Computed values

BiHf8Zr7O32 (Cm); r2SCAN; magnetic moment per atom 0.00 μB per atom
Rh2WO6 (P42/mnm), (211) surface; r2SCAN+U; specific surface energy 1.60 J m-2
La3AlSb5 (P63/mcm); r2SCAN+rVV10; magnetic moment per atom 0.00 μB per atom
GaBP₂ (No. 122); r2SCAN+rVV10; mass density 3.85 g/cm³; E_hull (compound itself excluded from the hull) 127 meV per atom; cohesive energy 4.48 eV atom⁻¹
Au₃Sb₄P₈IF₄₈ (No. 2); HSE06+D3; mean atomic volume 16.7 Å^3/atom
In₂SiO₅ (No. 15); r2SCAN+rVV10; magnetic moment per atom 0.00 μB per atom
LiFe₅As₄ (No. 12); r2SCAN; G 47 GPa; elastic modulus 121 GPa
Li₂SrBr₄ (No. 12); r2SCAN; formation energy -1.99 eV atom⁻¹